crystal  space group  functional  calculated minimum direct gap minus fundamental gap from GLLB-SC [eV]
orthorhombic InAl2N3  Cmc21, #36  GLLB-SC  0.00